| Formula | Space group | System | Method | Energy of substitution [eV] |
|---|---|---|---|---|
| Ni9Ge2As | #123 | point defect Bi_Ge, site fraction 1/8 | DFT-r2SCAN | 2.32 |